Computed values

According to r2SCAN, an O atom (bonded to 1 In, 1 Ga and 2 Zn; 3.69 Å from the defect) at interstitial H (charge +1; as a hydroxyl; nearest metals Ga at 2.4 Å, Ga at 2.5 Å, Zn at 2.6 Å, Zn at 2.7 Å and Ga at 2.9 Å) in a-InGaZnO (In:Ga:Zn = 1:3:6) (remark: such values missed their lab check; a learned potential made the glass) has a NQCC C_Q for ¹⁷O of 4.91 MHz and a η (EFG) of 0.50.
At the r2SCAN level, an In atom (neighbours O at 2.07, 2.09, 2.16, 2.23, 2.37 and 2.55 Å; nearest metal Ga at 3.20 Å; 3.06 Å from the defect) at interstitial H (charge +1; as a hydroxyl; nearest metals In at 2.5 Å, In at 2.5 Å, In at 2.8 Å, In at 3.0 Å and In at 3.1 Å) in indium gallium oxide (amorphous, 2 In per 1 Ga) (remark: such values missed their lab check, which had only other elements; a learned potential made the glass; the sign means little, as η is near 1) shows a ¹¹⁵In NMR quadrupolar coupling parameter C_Q of 299 MHz and a η (EFG) of 0.90.
According to optB88-vdW//rev-vdW-DF2, Ni(CO)3* on NiSi2(111) (Si-terminated) with 15.6 Ni per nm² pre-adsorbed (simulation cell of 1.15 nm² in the surface plane) (remark: the same calculation in rev-vdW-DF2 missed its lab check on clean surfaces) has an energy of formation from Ni(s), CH4(g), H2O(g) and H2(g) of 2.98 eV.
According to HSE06 on r2SCAN+rVV10 geometries, a slab model of the orthorhombic Pca21 Hf0.5Zr0.5O2 (101) surface (free-standing, 8 cation layers) (polarization along c, alternating Hf/Zr cation planes, 37 Å² surface cell with 1 O added per face in a peroxo configuration) (remark: not checked against measurements; it may have no barrier to the lower form; only metastable) has a vacuum level of the positively polarized surface relative to the negatively polarized surface of -2.36 eV.
At the HSE06 level, a germanium dangling bond back-bonded to three germanium atoms near the interface of GeO2 with Ge(110) (0.7 Å on the germanium side of interface no. 2) (remark: one site in one model) shows a spin-only total magnetic moment of the supercell, charge state -1 of 0.00 μ_B, a length of the shortest bond formed by the Ge atom, with Ge, in the -1 charge state of 2.491 Å and an IAO charge of the Ge atom, charge state -1 of -0.07 e.
According to PBEsol, the band of the Si-O stretch of OH bonded to Si (mixed with the bend of OH bonded to Si; the lower in wavenumber of 2 such; one mode per cell) at the reacting site after the step O-MoCl4* + BEt3 → O-MoEtCl3* + BEt2Cl (earlier: MoCl5 binds at O-H and loses Cl as HCl) on α-cristobalite SiO2(101) with 4.9 single silanols per nm² (1.6 nm² cell) (remark: such values missed their lab check in r2SCAN+rVV10; the product may have lower forms) has a harmonic vibrational wavenumber ν̃ of 888 cm⁻¹.
According to r2SCAN on HSE06 geometries, Fe on the Ga site next to S on the N site in gallium nitride (charge +1, spin 5/2, about C3v symmetry, nucleus: Ga with 4 N at 1.93 to 1.96 Å, 2.92 Å from the atom with the most spin, mean of 3 alike) has a local spin population from Voronoi analysis of 0.008 electrons.
At the HSE06 on r2SCAN geometries level, an In atom (bonded to 6 O; 3.81 Å from the defect) at an O vacancy with one H 2.7 Å away (charge -1; as H on metal; the missing O was bonded to 1 In, 1 Ga and 1 Zn; the metals nearest to the vacant site are Ga at 1.6 Å, Zn at 1.7 Å, In at 2.3 Å, Zn at 3.2 Å and Zn at 3.7 Å) in a-InGaZnO (In:Ga:Zn = 5:1:6) (remark: such values missed their lab check, which had only other elements; a learned potential made the glass; it may ionize in a larger cell; metals trap two of the electrons, and in HSE06 such forms are almost never as stable as charge +1) shows a ¹¹⁵In NMR quadrupolar coupling parameter C_Q of -163 MHz.